Computed values

Within GGA-PBEsol, orthorhombic barium monosilicide in Imma (constrained to the BaAl lattice) is found to have a near-Fermi-level density of states (DOS, window half-width ≈ 0.2 eV) of 0.393 states/eV per atom, an average v_F of 4.391 10⁵ m/s, an unscreened plasma energy averaged over polarisation directions of 2.629 eV and a direction-averaged ρλ of 36.94 10⁻¹⁶ Ω m².